{"formula": "Ba(PF6)2", "sg": "P-4m2", "xc": "DD-r²SCANH with spin-orbit coupling", "offset of the lowest direct gap above the band gap computed with DD-r²SCANH [eV]": 0.00}
{"formula": "stannite Ag2CdSnS4", "xc": "DD-r²SCANH with spin-orbit coupling", "offset of the lowest direct gap above the band gap computed with DD-r²SCANH [eV]": 0.00}
{"formula": "NaDySe2", "sg": "#166", "xc": "DD-r²SCANH", "remark": "4f levels left out", "offset of the lowest direct gap above the band gap computed with DD-r²SCANH [eV]": 1.04}
{"formula": "CdGa4As4Se", "sg": "R3m", "xc": "DD-r²SCANH with spin-orbit coupling", "offset of the lowest direct gap above the band gap computed with DD-r²SCANH [eV]": 0.00}